reaction Mo(CH2CHCH2)Cp(CO)2* → Mo(CH2CHCH2)Cp(CO)* + CO* on Mo(321) precovered with 1.8 (Cp) per nm², surface cell area 1.67 nm² / rev-vdW-DF2 / Mo-C distance in the transition state (breaking bond): 3.23 Å / magnitude of the transition state's imaginary frequency (rigid slab): 117 cm-1 / net Bader charge on the adsorbate in the transition state: -3.20 e / zero-point correction to the forward barrier: -0.01 eV